Formula & Symmetry & Case & Theory & Result & observed \\
\hline
Au4Si & I-42m & - & DFT (PBEsol) & min. optical phonon freq. at Γ (imag. as negative) 37.19 1/cm & - \\
Ba2MnZn2As2O2 & I4/mmm & -0.5% biaxial strain in the (001) plane & DFT (PBEsol) & V/N 18.4 Å³/atom & - \\
Ga6 N3 P1 Sb2 & Cm & - & r2SCAN+SOC & DOS within ~0.4 eV of EF 0.202 states/eV per atom & - \\
GaAs & P42/mnm & +2.4% biaxial strain in the (001) plane & DFT (PBEsol) & strain energy 10.38 meV per atom; average of the two in-plane principal stresses (tension taken as positive) 2.815 GPa & - \\
TaMoRu3Co3 intermetallic & P4mm & - & hybrid DFT (HSE06) & V/N 12.7 Å³/atom & - \\
MnAl intermetallic & Pm-3m & +2% biaxial strain parallel to (111), zero out-of-plane strain & DFT (PBEsol) & DOS within ~0.2 eV of EF 1.077 states/eV per atom; mean Fermi speed 2.488 10⁵ m/s; spin polarization ratio near the Fermi energy -80.70 %; max. atomic spin moment ms 1.870 μ_B; strain energy 11.69 meV per atom; average of the two in-plane principal stresses (tension taken as positive) 7.271 GPa & unstrained MnAl (τ, P4/mmm): ordered moment 1.94 μB (for Mn) \\
cadmium magnesium oxide CdMg2O3 & P3m1 & - & DFT (PBEsol) & V/N 13.2 Å³/atom & - \\
ordered In0.5Al0.5P0.5As0.5 & R3m & at 3 GPa & TPSSh & theoretical band gap 1.99 eV & - \\